First-principles data

At the PET-OMAD-S (machine-learned potential) level, Pb3ZnSTeSe2 (Amm2) shows a ΔHf of -0.41 eV/atom.
According to PET-OMat-S+D3(BJ) (machine-learned potential), monoclinic HfZrS₃Se (Pm) (+1% uniaxial deformation along [001]) (remark: without LO-TO splitting) has a highest optical phonon frequency at Γ of 317 1/cm.